formula & symmetry & functional & remark & heat of formation [eV atom⁻¹] & experimental value \\
\hline
B1-MoN & Fm-3m & GGA-PBEsol & - & -0.21 & MoN (phase not stated): formation enthalpy = -70 kJ/mol \\
ordered Ga0.5In0.5Sb & #12 & r²SCAN & - & 0.03 & - \\
TaZrGe2 & #123 & MACE-MPA-0 (machine-learned potential) & - & -0.37 & - \\
AuCu3Br4 & #139 & PET-OMAD-S (machine-learned potential) & - & -0.06 & - \\
Al3Ni2Co & #10 & GGA-PBE & - & -0.62 & - \\
Al3Ga2P2As3 & #160 & MACE-MPA-0 (machine-learned potential) & - & -0.47 & - \\
ordered Sn0.125Si0.875 & #6 & GGA-PBEsol & doubtful: it includes the strain energy of another functional's geometry & 0.06 & - \\
Pt4GeSi3 & Pm & GGA-PBE & - & -0.61 & - \\
NiCo3Fe4 & #229 & PET-OMat-S (machine-learned potential) & - & -0.02 & - \\
NbHfO4 & #115 & GGA-PBEsol & - & -3.04 & - \\
Ru2WNb2Ta & #99 & SevenNet-l3i5 (machine-learned potential) & - & -0.17 & - \\
Ga2In2N3F3 & #146 & PET-MAD-S 1.6 (machine-learned potential) & - & -1.22 & - \\
Sc2InGaN4 & R-3m & GGA-PBEsol & - & -0.98 & - \\
B2 titanium aluminide & #221 & GGA-PBE & - & -0.28 & TiAl (P4/mmm): formation enthalpy = -75.32 kJ/mol \\
ZrPtGe & F-43m & GGA-PBE & - & -1.01 & - \\
ordered ZnTe0.5S0.5 & #115 & GGA-PBEsol & doubtful: it includes the strain energy of another functional's geometry & -0.54 & - \\
PbZn5STe5 & P3m1 & DFT-LDA & - & -0.27 & - \\
Sn2C3 & R3m & DFT-LDA & - & 1.36 & - \\
AuIn4Sb5 & #8 & PET-OMat-S (machine-learned potential) & - & -0.04 & - \\
CoPtGeSi & #11 & r²SCAN & doubtful: it includes the strain energy of another functional's geometry & -0.47 & - \\
Co4WTi & #216 & revTPSS & doubtful: it includes the strain energy of another functional's geometry & -0.09 & - \\
SnGeSi10 & #8 & GGA-PBE & - & 0.06 & - \\
Hf2Si2PCl & #99 & revPBE & - & -0.74 & - \\
Ga3In2Sb5 & R3m & GGA-PBE & doubtful: it includes the strain energy of another functional's geometry & -0.12 & - \\
InGaTe2 & P3m1 & rev-vdW-DF2 & - & -0.29 & - \\
ScCuF2Br2 & #99 & BLYP & doubtful: it includes the strain energy of another functional's geometry & -2.19 & - \\
CuRuTaTi & #99 & GGA-PBEsol & doubtful: it includes the strain energy of another functional's geometry & -0.24 & - \\
YMn2Al3 & P6/mmm & GGA-PBEsol & - & -0.26 & - \\
Co3ZrP2 & #191 & r²SCAN & doubtful: it includes the strain energy of another functional's geometry & -0.67 & - \\
TiNiSi & F-43m & DFT-LDA & - & -0.85 & - \\
Cu2SSe & P3m1 & GGA-PBEsol & doubtful: it includes the strain energy of another functional's geometry & -0.14 & - \\
ZrSe2 (zirconium diselenide) & #137 & LAK & doubtful: it includes the strain energy of another functional's geometry & -1.18 & - \\